First-principles data

crystal & symmetry & theory & undoped Seebeck coefficient with scattering by density of states (900 K) [μV/K] \\
\hline
GeSe$_2$Zn & P3m1 & HSE06 + SOC & -550 \\